Ge$_{3}$Sn$_{2}$Si$_{3}$ (Cm, no. 8)
functional: PET-MAD-S 1.6 (machine-learned potential)
mean atomic volume: 25.9 A^3/atom

GeSiO$_{4}$ (P2$_{1}$/c, no. 14), (001)-oriented surface, 9.4 Å film
functional: revPBE+D3(BJ)
ionization potential (IP): 7.07 eV